Calculated properties

Task: estimate the GGA-PBEsol result for hcp Hf (space group P63/mmc) (at 1 GPa).
Answer: in-plane ρλ product 15.09 10⁻¹⁶ Ω m² and ρ0 × λ (∥ c) 11.19 10⁻¹⁶ Ω m²

Task: estimate the GGA-PBE result for hcp Cd (space group P63/mmc).
Answer: in-plane ρλ product 9.739 10⁻¹⁶ Ω m², ρ0 × λ (∥ c) 9.214 10⁻¹⁶ Ω m², Voigt–Reuss–Hill shear modulus 6.36 GPa, Young's modulus (Voigt–Reuss–Hill average) 18.32 GPa, C11 63.69 GPa and C12 48.08 GPa
In the lab, it shows a shear modulus of 24 GPa (polycrystal, cast block, average over directions, torsion), a Young's modulus of 63 GPa (hcp, 293 K), a C11 of 115.2 GPa (single crystal, 300 K) and a C12 of 40 GPa (single crystal).

Task: estimate the LDA result for B2 rhodium aluminide (under uniaxial strain of -1.5% in the [111] direction).
Answer: in-plane ρλ product 16.68 10⁻¹⁶ Ω m², ρ0 × λ (∥ c) 17.02 10⁻¹⁶ Ω m², strain-induced change in total energy 3.131 meV per atom and uniaxial stress σ (positive in tension) -5.079 GPa

Task: estimate the GGA-PBEsol result for hexagonal strontium disilicide (space group P6/mmm).
Answer: in-plane ρλ product 8.356 10⁻¹⁶ Ω m² and ρ0 × λ (∥ c) 25.50 10⁻¹⁶ Ω m²

Q: What does GGA-PBEsol give for tetragonal Hf2 Pd1 (space group I4/mmm) ((001)-plane biaxial strain: -0.5%)?
A: The in-plane ρλ product is 12.13 10⁻¹⁶ Ω m², the ρ0 × λ (∥ c) is 12.06 10⁻¹⁶ Ω m², the strain-induced change in total energy is 0.587 meV per atom and the mean in-plane stress σ∥ (positive = tensile) is -0.849 GPa.

Task: estimate the r²SCAN result for hexagonal titanium aluminide (space group P-6m2).
Answer: in-plane ρλ product 7.108 10⁻¹⁶ Ω m² and ρ0 × λ (∥ c) 11.33 10⁻¹⁶ Ω m²

Q: What does r²SCAN give for AlB2-type molybdenum diboride?
A: The in-plane ρλ product is 5.553 10⁻¹⁶ Ω m² and the ρ0 × λ (∥ c) is 4.616 10⁻¹⁶ Ω m².

Task: estimate the r²SCAN result for hexagonal silver oxide (space group P-3m1).
Answer: in-plane ρλ product 11.27 10⁻¹⁶ Ω m² and ρ0 × λ (∥ c) 11.38 10⁻¹⁶ Ω m²

Q: What does r²SCAN give for trigonal Rh1 Ru1 (space group P-3m1)?
A: The in-plane ρλ product is 4.414 10⁻¹⁶ Ω m² and the ρ0 × λ (∥ c) is 6.407 10⁻¹⁶ Ω m².

Q: What does r²SCAN give for tetragonal Ag2 B2 C1 Y1 (space group I4/mmm)?
A: The in-plane ρλ product is 14.70 10⁻¹⁶ Ω m², the ρ0 × λ (∥ c) is 16.07 10⁻¹⁶ Ω m², the VRH Poisson's ratio is 0.330, the longitudinal sound speed in the polycrystalline material is 5.539 km/s, the vt (polycrystal) is 2.789 km/s and the Debye temperature from elastic constants is 388.8 K.

Q: What does GGA-PBEsol give for rock salt titanium nitride (space group Fm-3m) (under uniaxial strain of -1% in the [111] direction)?
A: The in-plane ρλ product is 5.934 10⁻¹⁶ Ω m², the ρ0 × λ (∥ c) is 5.819 10⁻¹⁶ Ω m², the strain-induced change in total energy is 1.233 meV per atom and the uniaxial stress σ (positive in tension) is -4.361 GPa.

Q: What does optB88-vdW give for fcc Ir (space group Fm-3m) (-1.5% biaxial strain in the (001) plane)?
A: The in-plane ρλ product is 3.767 10⁻¹⁶ Ω m², the ρ0 × λ (∥ c) is 3.479 10⁻¹⁶ Ω m², the strain-induced change in total energy is 12.48 meV per atom and the mean in-plane stress σ∥ (positive = tensile) is -9.336 GPa.

Q: What does r²SCAN give for rhombohedral C2 V1 W1 Zr1 (space group R3m)?
A: The in-plane ρλ product is 15.75 10⁻¹⁶ Ω m², the ρ0 × λ (∥ c) is 16.02 10⁻¹⁶ Ω m², the VRH Poisson's ratio is 0.251, the longitudinal sound speed in the polycrystalline material is 6.728 km/s, the vt (polycrystal) is 3.880 km/s and the Debye temperature from elastic constants is 556.6 K.

Task: estimate the r²SCAN result for hexagonal lutetium (space group P63/mmc) (under uniaxial strain of -2% in the [0001] direction).
Answer: in-plane ρλ product 15.03 10⁻¹⁶ Ω m², ρ0 × λ (∥ c) 5.920 10⁻¹⁶ Ω m², strain-induced change in total energy 3.548 meV per atom and uniaxial stress σ (positive in tension) -1.882 GPa

Task: estimate the GGA-PBEsol result for WC-type molybdenum monocarbide.
Answer: in-plane ρλ product 15.14 10⁻¹⁶ Ω m² and ρ0 × λ (∥ c) 18.42 10⁻¹⁶ Ω m²

Task: estimate the GGA-PBE result for rhombohedral C2 Si1 Ta1 (space group R3m).
Answer: in-plane ρλ product 16.96 10⁻¹⁶ Ω m² and ρ0 × λ (∥ c) 12.61 10⁻¹⁶ Ω m²

Task: estimate the GGA-PBEsol result for tetra-auricupride (AuCu) ((001)-plane biaxial strain: +1%).
Answer: in-plane ρλ product 7.466 10⁻¹⁶ Ω m², ρ0 × λ (∥ c) 8.672 10⁻¹⁶ Ω m², strain-induced change in total energy 1.025 meV per atom and mean in-plane stress σ∥ (positive = tensile) 1.048 GPa

Task: estimate the r²SCAN result for rock-salt YS (space group Fm-3m) (-1.6% biaxial strain in the (001) plane).
Answer: in-plane ρλ product 9.699 10⁻¹⁶ Ω m², ρ0 × λ (∥ c) 10.27 10⁻¹⁶ Ω m², strain-induced change in total energy 9.505 meV per atom and mean in-plane stress σ∥ (positive = tensile) -4.699 GPa

Task: estimate the GGA-PBEsol result for D022 NbGa3.
Answer: in-plane ρλ product 51.22 10⁻¹⁶ Ω m² and ρ0 × λ (∥ c) 35.47 10⁻¹⁶ Ω m²

Task: estimate the r²SCAN result for white tin (tin) (+2.4% biaxial strain parallel to (001), zero out-of-plane strain).
Answer: in-plane ρλ product 8.350 10⁻¹⁶ Ω m², ρ0 × λ (∥ c) 10.24 10⁻¹⁶ Ω m² and mean in-plane stress σ∥ (positive = tensile) 2.529 GPa

Task: estimate the r²SCAN result for rhombohedral dibarium nitride (space group R-3m) ((0001)-plane biaxial strain: +1.2%).
Answer: in-plane ρλ product 28.76 10⁻¹⁶ Ω m², ρ0 × λ (∥ c) 651.2 10⁻¹⁶ Ω m², strain-induced change in total energy 1.860 meV per atom and mean in-plane stress σ∥ (positive = tensile) 0.761 GPa

Q: What does r²SCAN give for kotulskite (palladium monotelluride) (space group P63/mmc) (+1.5% biaxial strain parallel to (0001), zero out-of-plane strain)?
A: The in-plane ρλ product is 13.05 10⁻¹⁶ Ω m², the ρ0 × λ (∥ c) is 7.333 10⁻¹⁶ Ω m², the strain-induced change in total energy is 7.014 meV per atom and the mean in-plane stress σ∥ (positive = tensile) is 3.336 GPa.

Q: What does r²SCAN give for AlB2-type TaB2 (space group P6/mmm) (at 4 GPa)?
A: The in-plane ρλ product is 5.748 10⁻¹⁶ Ω m² and the ρ0 × λ (∥ c) is 5.457 10⁻¹⁶ Ω m².

Q: What does r²SCAN give for trigonal Cu1 Ir1 (space group P-3m1)?
A: The in-plane ρλ product is 6.257 10⁻¹⁶ Ω m² and the ρ0 × λ (∥ c) is 7.901 10⁻¹⁶ Ω m².